Simulation summary

compound & space group & system & theory & remark & theoretical E$_{g}$^dir [eV] & measured \\
\hline
Ba2SrSn3O9 & P2/m & on the lattice of Ba2SrTi3O9 & HSEsol & - & 4.840 & - \\
SnGeSi2O8 & Cmmm & -0.8% biaxial strain in the (001) plane & RPBE+D3 & - & 2.346 & - \\
Cd3ZnF8 & - & sheet & AM05 & - & 4.043 & - \\
Zn2SeS & P-4m2 & - & r2SCAN meta-GGA & - & 2.173 & - \\
bismuthinite (Bi$_{2}$S$_{3}$) & Pnma, No. 62 & +2.4% equibiaxial strain in (001) & PBE+D3 & - & 1.298 & Bi2S3 (Pnma): smallest direct gap 1.7 eV (electrodeposited film) \\
tetragonal AlIn$_{4}$Sb$_{5}$ & I$\bar{4}$, No. 82 & - & r2SCAN meta-GGA & - & 0.203 & - \\
wurtzite AlN & P6$_{3}$mc, No. 186 & -1.2% uniaxial strain parallel to [0001] & WC & - & 4.087 & unstrained AlN (2H, P63mc): band gap 6.2 eV (300 K) \\
cubic Cl$_{3}$Y & Pm$\bar{3}$m, No. 221 & - & HSE06 hybrid DFT & - & 5.854 & - \\
Si2GeO6 & C222 & +1.5% biaxial strain in the (100) plane & PBE0@PBE & - & 7.007 & - \\
Pb2MgSeTe2 & P3m1 & at 3 GPa & HSE06 hybrid DFT & - & 0.985 & - \\
orthorhombic GeO$_{4}$Sn & Cmmm, No. 65 & +1% equibiaxial strain in (001) & HSE03 & - & 2.496 & - \\
tetragonal C$_{2}$SiSn & P$\bar{4}$m2, No. 115 & -3% equibiaxial strain in (110) & PBE+D3 & doubtful & 1.996 & - \\